{"formula": "α-cristobalite SiO2(101) with a single-silanol density of 4.9 nm⁻²", "case": "band of the bend of OH bonded to Hf and Si (one mode per cell) at the reacting site after the step O-HfCl3* + glycol → O-HfCl2(OCH2CH2OH)* + HCl (earlier: HfCl4 binds at O-H and loses Cl as HCl), 1.6 nm² cell", "xc": "r2SCAN+rVV10", "remark": "the product may have lower forms", "fraction of the band's vibrational character from the assigned motion [%]": 74}
{"formula": "a-HfO2 (6.7 OH/nm²)", "case": "band of the Hf-O stretch of OH bonded to two Hf (the higher in wavenumber of 2 such; 2 modes per cell) at the reacting site after the step O-HfCl3* + H2O → O-HfCl2(OH)* + HCl (earlier: HfCl4 binds at O-H and loses Cl as HCl), 1.2 nm² cell", "xc": "r2SCAN+rVV10", "remark": "one small patch, and a learned potential made the glass; the product may have lower forms; less sure, as it couples to atoms that were held", "fraction of the band's vibrational character from the assigned motion [%]": 73}